Calculated properties

compound  space group  case  functional  result
ordered Si1.5Sn0.5C  P3m1  -  MACE-MPA-0 (machine-learned potential)  Hill shear modulus 45.32 GPa; Young's modulus E in the Hill approximation 119.6 GPa; stiffness matrix element C11 157.9 GPa; stiffness matrix element C12 74.40 GPa; stiffness matrix element C13 78.46 GPa; stiffness matrix element C33 234.6 GPa
Pt2Ag5Au5  Pmmm  +2% uniaxial strain along [010]  DFT (r2SCAN)  D(E) averaged from about 0.4 eV below to about 0.4 eV above EF 0.339 states/eV per atom; ΔE vs. the undeformed cell 1.413 meV per atom; σ_uniaxial (tensile > 0) 1.515 GPa
ordered WReS2.5Te1.5  P3m1  +1% biaxial strain in the (0001) plane  SCAN+rVV10  D(E) averaged from about 0.4 eV below to about 0.4 eV above EF 0.349 states/eV per atom; ΔE vs. the undeformed cell 2.426 meV per atom; average in-plane stress (tensile positive) 2.024 GPa
ordered Sn0.4Ge0.6S0.2Se0.8  R3m  -  DFT (LDA)  computed smallest direct gap 0.423 eV